DFT results

With PET-OMat-S (machine-learned potential), we obtain for orthorhombic MnFePd2Ni4 (Pmm2) (remark: without LO-TO splitting) a highest Γ-point phonon frequency of 260 1/cm. With MACE-MPA-0 (machine-learned potential), we obtain for rhombohedral Sc4RhAu2Ga (R-3m) (remark: without LO-TO splitting) a highest Γ-point phonon frequency of 202 1/cm. Calculations on monoclinic Pb5HgSe6 (C2/m) with PET-OMAD-S (machine-learned potential) (remark: without LO-TO splitting) yield a highest Γ-point phonon frequency of 142 1/cm. Calculations on trigonal Ga2B4As3Sb3 (P3m1) with PBEsol (remark: without LO-TO splitting) yield a highest Γ-point phonon frequency of 650 1/cm. Calculations on hexagonal Zr6ZnBi2 (P-62m) with PET-MAD-S 1.6 (machine-learned potential) (remark: without LO-TO splitting) yield a highest Γ-point phonon frequency of 238 1/cm. With LDA, we obtain for tetragonal Ti3NbRu3Co (P4mm) (remark: doubtful; without LO-TO splitting) a highest Γ-point phonon frequency of 363 1/cm. With EAM (force field), we obtain for WCoPt6 (Fmmm) (remark: without LO-TO splitting) a highest Γ-point phonon frequency of 207 1/cm. With SevenNet-0 (machine-learned potential), we obtain for tetragonal AgNi3Al4 (P4/mmm) (remark: without LO-TO splitting) a highest Γ-point phonon frequency of 375 1/cm.